First-principles data

Rb2Np2ZrS6 [C2/m, #12]
functional: r2SCAN+rVV10 shifted to the HSE06 gap
refractive index at long wavelengths: 2.61
electronic permittivity: 6.79
refractive index at 589 nm: 2.41
birefringence at long wavelengths: 0.709
birefringence at 589 nm: 0.591
onset of direct absorption at 1 per μm: 1.44 eV

PbBi2Te2S2 [R-3m]
functional: r2SCAN+rVV10
energy above hull: 0.0 meV/atom
cohesive energy: 3.20 eV/atom
density: 7.40 g/cm³
formation energy with spin-orbit coupling: -0.336 eV/atom
measured: PbBi2Te2S2 (aleksite, trigonal): density = 7.8 g/cm³ (calculated from X-ray cell)

AgZnRhF6 [P-31c, #163]
functional: DFT-r2SCAN
electrons per atom (filled shells, Ag 4d): 9.9
band centre from the valence band top (filled shells, Ag 4d): -0.94 eV
electrons per atom (filled shells, Zn 3d): 10
band centre from the valence band top (filled shells, Zn 3d): -4.92 eV
electrons per atom (filled shells, Rh 4d): 7.1
band centre from the valence band top (filled shells, Rh 4d): -2.10 eV

CsEuAsS3 [P21/c, #14]
functional: r2SCAN+rVV10
other spins edge below the valence band top: 2.04 eV
other spins edge above the conduction band bottom: 0.08 eV

NiVSe3 [Ama2, #40]
functional: r2SCAN+rVV10
states at the Fermi level: 0.61 per eV per atom

La2AuZn4Ge3 [P-4m2, #115]
functional: DFT-r2SCAN
density: 8.01 g/cm³

Ti4SnC2Se [P-6m2, #187]
functional: DFT-r2SCAN
remark: metallic, and in good metals electrons carry most of the heat
electronic thermal conductivity by Wiedemann Franz at 300 K: 26 W/(m K)
bulk over shear modulus: 1.43
longitudinal sound speed: 7.02 km/s
transverse sound speed: 4.22 km/s
mean sound speed: 4.67 km/s
Debye temperature: 575 K
minimum lattice thermal conductivity: 1.5 W/(m K)

CsFePuCl6 [C2, #5]
functional: r2SCAN+U
site moments (Fe): -3.62 μB
site moments (Pu): 4.71 μB

C15H12O5 [P-1, #2]
functional: r2SCAN+rVV10
electron mass (at 13° from b): 2.2 m_e
electron mass (at 13° from a): 3.1 m_e

LaScPt2Sn2 [P-3m1, #164]
functional: DFT-r2SCAN
reflectance (450 nm): 44 %
reflectance (550 nm): 45 %
reflectance (633 nm): 45 %
reflectance (650 nm): 44 %

Ag2Bi2US6 [C2/m, #12]
functional: r2SCAN+rVV10 shifted to the HSE06 gap
calculated onset above band gap: 0.11 eV
onset of direct absorption at 10 per μm: 2.56 eV
direct absorption at 589 nm: 0.13 per μm
efficiency of an ideal solar cell 0.5 μm thick by direct absorption: 19.7 %

CsAgNpCl6 [Imma]
functional: r2SCAN+U
electrons per atom (filled shells, Cs 5p): 6.0
band centre from the valence band top (filled shells, Cs 5p): -7.32 eV
electrons per atom (filled shells, Ag 4d): 9.9
band centre from the valence band top (filled shells, Ag 4d): -1.76 eV
electrons per atom (filled shells, Np 6d): 2.1
electrons per atom (filled shells, Np 5f): 3.8

Al2PuAmO6 [I-42m, #121]
functional: r2SCAN+U
net magnetic moment: 1.1 μB/atom

Zr3Ru2Cu [P4/mmm]
functional: DFT-r2SCAN
formation energy: -0.5 eV/atom

HfZrSi [Fmmm, #69]
functional: DFT-r2SCAN
unscreened plasma energy of free electrons: 3.49 eV
least unscreened plasma energy over polarisations: 2.74 eV
lowest plasmon: 18.33 eV
sunlight absorbed by an opaque piece: 45 %
daylight through a 10 nm film: 25 %
width of hyperbolic range: 0.00 eV

Sc2PaMoO8 [Cmmm, #65]
functional: DFT-r2SCAN
distance to the next valence band of its spin: 1.71 eV